Simulation summary

r2SCAN run on GeBi3SbTe7 in P3m1, neutral O interstitial, 36-atom cell, from the pure elements (remark: doubtful: it includes the strain energy of another functional's geometry) finished: formation energy = -0.54 eV
HSE06@PBE run on GaAlSb2 in R3m finished: calculated band gap = 0.63 eV
HSE06 run on ordered Sr0.5Ca0.5H2, slab cut parallel to the (010) plane, approximately 14 Å thick, indexed in the ordered unit cell, with Br on the outermost H sites finished: calculated smallest direct gap = 4.375 eV
r2SCAN run on Bi2O2S in I4/mmm, neutral bismuth vacancy defect (VBi), periodic cell with 25 atoms finished: calculated widest gap near the Fermi level = 1.620 eV, calculated gap between filled and empty levels = 0.000 eV
PBE run on orthorhombic PtSi in Pnma, Ag substituting for Pt, 12.5% Ag finished: lattice constant a = 5.696 Å, lattice constant b = 3.638 Å, lattice constant c = 6.025 Å, mean distance from the doped site to its 10 nearest neighbours = 2.731 Å, change in volume per atom = 1.536 %
PBE run on WTe2, free-standing 2D crystal finished: ionization energy = 4.64 eV
PBE run on PtNiTe2 in R3m, neutral tellurium vacancy defect (VTe) (next to 3 Ni), referenced to the elemental phases, 28 atoms per supercell, biaxial ε∥ = +1.5% in (0001) (remark: doubtful: it includes the strain energy of another functional's geometry) finished: formation energy = 1.45 eV
HSE06 run on ordered InP0.5As0.5 in Pmn21 finished: calculated widest gap near the Fermi level = 0.969 eV, calculated gap between filled and empty levels = 0.969 eV
PBE0 run on ordered Ge1.5Si1.5N4 in Imm2, germanium-site bismuth (BiGe) (4-fold site), 1 out of 6 finished: calculated widest gap near the Fermi level = 1.446 eV, calculated gap between filled and empty levels = 0.000 eV
optB88-vdW run on Cd3SSe2 in P-3m1, (10-10) surface, 10.2 Å film finished: density of states within about 0.2 eV of the Fermi level = 0.071 states/eV per atom
PBE run on KYC4 (010) in C2/m, 9.7 Å thick layer finished: mean distance to the nearest neighbour = 1.749 Å, distance between the film's outermost nuclei = 8.508 Å, shortest distance between two atoms = 1.261 Å
PBEsol run on ordered Hg0.75Zn0.25Te in P-43m, tellurium-site iodine (ITe), 1 out of 16 finished: lattice constant a = 6.442 Å, mean distance from the doped site to its 4 nearest neighbours = 3.065 Å, change in volume per atom = 1.837 %